Simulation summary

r2SCAN meta-GGA run on Sc₂NS (R-3m, No. 166) finished: shear modulus G = 105 GPa, Young's modulus = 255 GPa
r2SCAN meta-GGA run on Cu₂ZnIn₂S₅ (Cm, No. 8) finished: electronic contribution to the dielectric constant from r2SCAN = 8.13
r2SCAN+rVV10 run on NaCl-type barium polonide, (100) facet finished: surface energy σ = 0.4 J/m²
DFT (PBEsol) run on MgAg₆Sn (P4/mmm, No. 123) finished: heat of formation = -0.1 eV/atom
r2SCAN meta-GGA run on YVFe₁₁ (Imm2, No. 44), (112) facet finished: surface energy σ = 2.3 J/m²
Boltzmann equation in the hybrid HSE06 run on chalcopyrite BeSnAs₂ finished: relative coherence contribution to the lattice thermal conductivity at 300 K (BTE, HSE06) = 0.00 %, lattice thermal conductivity anisotropy ratio κ_max/κ_min at 300 K (BTE, HSE06) = 1.13, smallest principal value of the HSE06 BTE lattice thermal conductivity tensor at 300 K = 24.99 W m⁻¹ K⁻¹, average phonon broadening relative to mode frequency at 300 K from the BTE with the HSE06 hybrid functional = 0.30 %, average lattice thermal conductivity at 300 K (HSE06) = 27.2 W m⁻¹ K⁻¹
r2SCAN meta-GGA run on Fe₂Ga₃Ge (Fd-3m, No. 227) finished: largest atom-resolved magnetic moment = 1.94 μB, Js = 0.00 T, energy change from FM to the most stable non-FM ordering = -131 meV per magnetic atom
r2SCAN+rVV10 run on Cu2HgSiS4 (Pmn21) finished: maximum acousto-optic figure of merit M2 for longitudinal waves = 38.67 10⁻¹⁵ s³/kg, max. Brillouin FOM (n⁷p²/ρv) = 348 10⁻⁹ m² s/kg, dn_avg/dP = -5.61 10⁻³ per GPa, maximum stress-optic coefficient = 44.44 per TPa
r2SCAN meta-GGA run on MgGa₂SiN₄ (Pmn2₁, No. 31) finished: ρ_calc = 4.68 g/cm3, energy above the convex hull of competing phases = 6 meV/atom, cohesion energy = 4.89 eV/atom
PBEsol, with independent particles run on Pt3Bi2Se2 (I213), gap: HSE06 finished: thickness needed to block 193 nm light to OD 3 = 54 nm, thin-film refractive index (n) at λ = 193 nm = 1.58, film extinction coefficient at 193 nm = 1.99
AMSET without the carriers' screening of phonons (r2SCAN's bands fitted to HSE06's, with spin-orbit coupling) run on HgCd₂Se₃ (Cc, No. 9) finished: μn at 600 K from AMSET = 237 cm2/V·s, maximum n-type power factor at 600 K (AMSET) = 3.4 μW/(cm K²), Seebeck coefficient calculated with AMSET at 600 K and an electron concentration of 10¹⁹ cm⁻³ = -110 μV K⁻¹, zT_max (n-type, 600 K, assumed κ_lat) = 0.18, AMSET electron mobility along the second-best axis at 600 K = 234 cm2/V·s, polar optical phonon scattering rate of electrons in the pure crystal at 600 K = 75.6 per ps
r2SCAN meta-GGA run on CaScPd2 (P4/mmm) finished: r²SCAN fraction of the positive part of CTE(300 K) compensated by modes with γi < 0 = 0.00 %, orientationally averaged coefficient of linear thermal expansion αL at 300 K from fully quasiharmonic r²SCAN calculations = 17.1 ppm/K